Q: What does PBE give for Ta2NbVO10 (Pm) (biaxial ε_∥ = -1.6%, (001) plane) (remark: doubtful)?
A: The average electron effective mass is 1.56 m_0.